Simulation summary

Formula, Symmetry, Functional, Percent change of axes for 1 percent of volume (a), Percent change of axes for 1 percent of volume (c)
MgHg4S5, P3m1, r2SCAN+rVV10, 0.34, 0.31